Simulation summary

Calculations on a neutral Ca interstitial in PtRhCa₆ (space group Amm2, no. 38) (24 atoms/cell) with TM yield a density of states within about 0.4 eV of the Fermi level of 0.650 states/eV per atom.

Calculations on the neutral B interstitial in Co₆Fe₅Mn (space group Immm, no. 71) (24 atoms/cell) with HSEsol yield a density of states within about 0.4 eV of the Fermi level of 0.151 states/eV per atom, a spin polarisation near the Fermi level of 49.41 %, a net spin moment of the cell of 58.83 μB and a largest spin moment on one atom of 3.448 μB.

With GGA-PBEsol, we obtain for the neutral H interstitial in ZrHf₅C₃N₃ (space group P3m1, no. 156) (36 atoms/cell) a density of states within about 0.4 eV of the Fermi level of 0.214 states/eV per atom.

Calculations on Zr substituting for Mg in spinel VMg₂O₄ (1 in every 8 substituted) with LDA yield a density of states within about 0.4 eV of the Fermi level of 0.379 states/eV per atom, a spin polarisation near the Fermi level of 99.11 %, a net spin moment of the cell of 6 μB and a largest spin moment on one atom of 1.459 μB.

Calculations on B substituting for N in MnSr₃N₃ (space group P6₃/m, no. 176) (1 in every 12 substituted) with r²SCAN yield a density of states within about 0.4 eV of the Fermi level of 0.319 states/eV per atom, a spin polarisation near the Fermi level of 73.68 %, a net spin moment of the cell of 5.999 μB and a largest spin moment on one atom of 1.557 μB.

Calculations on Ag substituting for Au in Sn₄AuPd₆Cu (space group P-3m1, no. 164) (1 in every 4 substituted) with HSEsol yield a density of states within about 0.4 eV of the Fermi level of 0.258 states/eV per atom.

Calculations on Ta substituting for Al in Al (space group Fm-3m) (1.85% Ta) with r²SCAN (remark: doubtful: the k-mesh, or the interpolation on it, may be too coarse) yield a density of states within about 0.4 eV of the Fermi level of 0.347 states/eV per atom.

Calculations on Li substituting for Ag (site 2 of 4) in Al₇Ag₄ (space group P1, no. 1) (1 in every 12 substituted) with HSE yield a density of states within about 0.4 eV of the Fermi level of 0.257 states/eV per atom.

Calculations on Al substituting for Ge in Sc₄Ge₂Sb (space group I-42d, no. 122) (1 in every 8 substituted) with HSE03 yield a density of states within about 0.4 eV of the Fermi level of 0.649 states/eV per atom.

Calculations on AlZn₂CaSi (space group I-4m2, no. 119) with LDA yield a density of states within about 0.4 eV of the Fermi level of 0.232 states/eV per atom.

With MS-B86bl, we obtain for Rh₂Ir₃ (space group I4/mmm, no. 139) a density of states within about 0.4 eV of the Fermi level of 1.072 states/eV per atom.

With HSE, we obtain for a neutral Sc-on-Ir antisite in Sc5Ir3 (space group P63/mcm) (32-atom cell) a density of states within about 0.4 eV of the Fermi level of 0.680 states/eV per atom.

With HISS, we obtain for Rb2Cu2HfTe4 (space group C2/m) a density of states within about 0.4 eV of the Fermi level of 0.025 states/eV per atom.

With r²SCAN, we obtain for neutral antisite Mn on the Al sublattice in Al₂Mn₂V₃ (space group R-3m, no. 166) (28 atoms/cell) (remark: doubtful) a density of states within about 0.4 eV of the Fermi level of 0.618 states/eV per atom and a largest spin moment on one atom of 3.337 μB.

Calculations on neutral antisite Ge on the As sublattice (5-fold site) in Cu₄Sr₂GeAs₃ (space group P-4m2, no. 115) (30 atoms/cell) with r2SCAN+SOC yield a density of states within about 0.4 eV of the Fermi level of 0.315 states/eV per atom.

With GGA-PBEsol, we obtain for a neutral vacant Ca site (next to 7 Cu) in AlCu₃Ca₄ (space group Pmm2, no. 25) (32 atoms/cell) a density of states within about 0.4 eV of the Fermi level of 0.647 states/eV per atom.